At the DFT-PBEsol level, Hg₂Mg₂S₃Se (R3m, No. 160) shows a hole mass (harmonic mean over directions) of 0.179 m_e, a shear modulus (Hill average) of 16.12 GPa, a Young's modulus (Hill average) of 44.14 GPa, an elastic constant C11 of 84.71 GPa and an elastic constant C12 of 46.48 GPa. According to DFT-PBEsol, Pb₅S₂SeTe₂ (I4mm, No. 107) has a hole mass (harmonic mean over directions) of 0.257 m_e.